First-principles data

TASK predicts that an O-vacancy defect near the Al2O3–In0.5Ga0.5As(001) (cation-terminated) interface (3.3 Å into the amorphous Al2O3 from interface 2, the lower cation-terminated (001) face of In0.5Ga0.5As against Al2O3, at a site bonded to 3 Al) (remark: one site in one model; one charge is only metastable; a nearby site is lower; a lower state of another sort isn't counted; a lower structure may be missing; the same calculation in HSE06 missed its lab check) has a trap energy E_T − E_V for the +2/+1 transition, with respect to the In0.5Ga0.5As valence band of 1.79 eV and a trap energy E_T − E_V for the +2/0 transition, with respect to the In0.5Ga0.5As valence band of 1.08 eV.